Calculated properties

triclinic Al2SnIBr5 (P1) | rev-vdW-DF2 | energy of mixing ΔE_mix (reference states: Al2SnI6 and Al2SnBr6, both in space group R3): 0.905 meV/atom
BaSr2Ca3 (P4/mmm), Y substituting for Sr, 1 in 8 | r²SCAN | D(E) averaged from about 0.4 eV below to about 0.4 eV above E_F: 1.433 states/eV per atom
monoclinic CoNiInSb (cobalt nickel indium antimonide) (P2_1), (100)-oriented surface, 19.4 Å slab | HSE12s | D(E) averaged from about 0.2 eV below to about 0.2 eV above E_F: 0.272 states/eV per atom
monoclinic In3Al2P5 (indium aluminum phosphide) (C2/m), (110)-oriented surface, 14.1 Å slab | SOGGA (remark: doubtful: it includes the strain energy of another functional's geometry) | surface energy: 0.9 J m⁻²